Computed values

crystal  symmetry  case  theory  remark  result
amorphous InGaZnO4 (cooled at 3 K/ps)  -  Zn atom (bonded to 4 O; 3.53 Å from the defect) at interstitial H (charge -1; as a hydroxyl; nearest metals Ga at 2.4 Å, In at 2.5 Å, Zn at 2.6 Å, In at 2.6 Å and Ga at 3.5 Å)  HSE06 on r2SCAN geometries  such values missed their lab check; a learned potential made the glass; metals trap two of the electrons, and in HSE06 such forms are almost never as stable as charge +1; includes a lasting rearrangement of the glass  quadrupole coupling C_Q of ⁶⁷Zn -25.8 MHz
HBr adsorbed on Si-terminated Mo5Si3(110)  -  -  optB88-vdW//rev-vdW-DF2  the same calculation in rev-vdW-DF2 missed its lab check on binding energies  harmonic free energy of adsorption at 10 Pa (200 °C) 0.65 eV; harmonic free energy of adsorption at 10 Pa (300 °C) 0.85 eV; harmonic free energy of adsorption at 10 Pa (400 °C) 1.06 eV
cyclo-C(CCH)CHCHCHCH adsorption structure on IrAl(110) with Al/Ir surface termination  -  -  rev-vdW-DF2  -  net Bader charge on the adsorbate -1.07 e; work function change on adsorption (one adsorbate per 1.02 nm²) -0.84 eV; highest harmonic wavenumber of the adsorbate 3140 cm-1
otherwise clean Si(001)-2×1, with one Sn atom as the first atom's partner in its dimer  -  reaction Cl* + H* → HCl(g) (recombinative desorption) at neighbouring atoms of two dimers in one row (Si-Cl and Si-H), 2.36 nm² cell  r2SCAN+rVV10  -  zero-point correction to the reaction energy (to the separated products) -0.08 eV
H-terminated Ge(110) (one H per surface Ge atom)  -  etch step (*Ge)(*GeH)2GeH + HF(g) + HF(g) → (*Ge)(*GeH)2GeF + HF(g) + H2(g) (HF replacing H, with a second HF as the proton's relay), lateral cell size: 1.36 nm²  transition-state theory on HSE06-D3(BJ)//r2SCAN+rVV10  r2SCAN+rVV10 missed its lab check on barriers  log10 of the rate constant of crossing the barrier in s⁻¹ (from the adsorbed state, 25 °C) -10.9; log10 of the rate constant of crossing the barrier in s⁻¹ (from the adsorbed state, 250 °C) -1.3; log10 of the rate constant of crossing the barrier in s⁻¹ (from the adsorbed state, 600 °C) 3.8
H–Si(100)(2×1) with one Si–H bond per dimer atom  -  band of the bend of SiH bonded to three Si (4 modes per cell) at the reacting site after the step Si-H* + Si(nPr)Cl3 → Si-Si(nPr)Cl2* + HCl, slab model with a cell area of 1.2 nm²  rev-vdW-DF2  the product may have lower forms  harmonic wavenumber (intensity-weighted mean) 599 cm-1
amorphous SiO2 with 4.1 OH/nm²  -  band of the C-C stretch of CH bonded to two C (mixed with the bend of CH bonded to two C; the highest in wavenumber of 4 such; 2 modes per cell) at the reacting site after the step O-H* + SiPh(OMe)3 → O-SiPh(OMe)2* + MeOH, slab model with a cell area of 1.5 nm²  rev-vdW-DF2  such values missed their lab check in r2SCAN+rVV10; one small patch, and a learned potential made the glass; the product may have lower forms  harmonic wavenumber (intensity-weighted mean) 1582 cm-1
bare W(110) slab  -  reaction [C4H7O]* + Mo(NtBu)2(NMe2)2 → NMe2* + [C4H7O]Mo(NtBu)2(NMe2)* (Mo(NtBu)2(NMe2)2 = bis(tert-butylimido)bis(dimethylamido)molybdenum) at a full inhibitor layer of butanal (bound by butanal → C4H7O* + ½ H2; 4.0 per nm²), less one molecule per cell,, surface cell area 1.48 nm², p = 10 Pa  transition-state theory on r2SCAN+rVV10  not checked against measurements; an unconfirmed saddle; its electronic state is in doubt; the product can fall back, so it assumes a further step that takes 1 s; with estimated vibrations  log10 of the net rate per site in s⁻¹, ignoring competing reactions (150 °C) -16.6; log10 of the net rate per site in s⁻¹, ignoring competing reactions (250 °C) -15.1; log10 of the net rate per site in s⁻¹, ignoring competing reactions (350 °C) -15.6
a-Si3N4 with 4.3 NH2/nm² and 4.3 NH/nm²  -  inhibitor layer of HCOOH (bound by HCOOH + NH2* → CHO2* + NH3), 1.16 nm² periodic slab model  HSE06-D3(BJ)//r2SCAN+rVV10  r2SCAN+rVV10 missed its lab check on layers' densities and losses; one patch of a glass that a learned potential made; the slab has a lower form  reaction energy per added molecule (from 0 to 0.9 per nm²) -0.67 eV; reaction energy per added molecule (from 0.9 to 1.7 per nm²) -0.43 eV; reaction energy per added molecule (from 1.7 to 2.6 per nm²) -0.39 eV; reaction energy per added molecule (from 2.6 to 3.4 per nm²) -0.29 eV; reaction energy per added molecule (from 3.4 to 4.3 per nm²) -0.32 eV
monoclinic HfO2  P21/c  interstitial Cu, net spin 0 μB at charge +1 and 1 μB at charge 0  r²SCAN  one charge is never the lowest (negative U); such energies were too low in their lab check  vertical photoionization energy (electron release from charge 0) 1.61 eV
ZrIr  Cmcm  (111)-oriented single crystal, current direction [10-1], completely diffuse boundary scattering at the surfaces  r2SCAN + a Boltzmann size-effect model  not checked against measurements; its bulk resistivity comes from a calculation that missed its lab check  thin-film resistivity at 295 K (5 nm thick) 31.9 μΩ cm; thin-film resistivity at 295 K (10 nm thick) 22.6 μΩ cm; thin-film resistivity at 295 K (20 nm thick) 17.3 μΩ cm
reaction Ni(EtCp)* → Ni(cyclo[C(CHCH3)CHCHCHCH])* + H* on Ni/Si-terminated NiSi(111)  -  -  rev-vdW-DF2  this method puts whole depositions too far uphill  reaction energy (each species adsorbed separately) -0.65 eV